Q: What does r2SCAN+D3(BJ) give for BaOBr (#12) (remark: doubtful: two programs disagree under rVV10)?
A: The calculated minimum direct band gap is 3.129 eV.

Q: What does HSE06+D3(BJ) give for ZrSn2S3Se3 (#156)?
A: The calculated minimum direct band gap is 1.669 eV and the directionally averaged hole effective mass (harmonic mean) is 0.272 m₀.

Q: What does rVV10 give for C2F6S (#11) (at 3 gigapascals)?
A: The calculated minimum direct band gap is 4.112 eV.

Task: estimate the evGW0@PBEsol result for MoSnS4 (#82) (using the HfSnS4 cell parameters) (remark: doubtful).
Answer: calculated minimum direct band gap 0.834 eV

Q: What does MN15-L give for zinc metagermanate ilmenite (-2.4% (0001) biaxial strain)?
A: The calculated minimum direct band gap is 3.819 eV.

Task: estimate the HSE06 hybrid DFT result for SrRuZnH6 (R3m) (on the lattice of SrRuCdH6).
Answer: calculated minimum direct band gap 3.628 eV

Task: estimate the HSEsol result for B2CS (I-42d).
Answer: calculated minimum direct band gap 2.134 eV

Task: estimate the PBEsol0+SOC result for Cd2Zn5O7 (R3m).
Answer: calculated minimum direct band gap 1.644 eV

Q: What does SCAN0 give for Mg3ZnO4 (#65) (+2.4% (001) biaxial strain)?
A: The calculated minimum direct band gap is 6.224 eV.

Q: What does r2SCAN+D4 give for Ga2Al2PAs3 (#42) (+0.75% (001) biaxial strain)?
A: The calculated minimum direct band gap is 1.703 eV.

Q: What does HSE06 hybrid DFT give for FrCsPb2F6 (#225) (-2.4% (111) biaxial strain)?
A: The calculated minimum direct band gap is 3.752 eV, the E_strain is 4.261 meV per atom and the half-trace of the in-plane stress tensor (compression negative) is -1.218 GPa.

Task: estimate the DD-r2SCANH result for gallium nitride (#136).
Answer: calculated minimum direct band gap 3.555 eV
In the lab, GaN (2H, P63mc) shows a band gap of 3.44 eV (direct).

Q: What does HSE06 hybrid DFT give for CsTlIn2Cl4 (P2/m)?
A: The calculated minimum direct band gap is 3.181 eV.

Q: What does revPBE0 give for Hg4STe3 (#156)?
A: The calculated minimum direct band gap is 0.491 eV.

Task: estimate the HSEsol result for AlB2N3 (Imm2) (-1.5% uniaxial strain along [010], other dimensions held).
Answer: calculated minimum direct band gap 4.743 eV

Q: What does HSE06 hybrid DFT give for CsZnBiBr6 (#149)?
A: The calculated minimum direct band gap is 4.411 eV.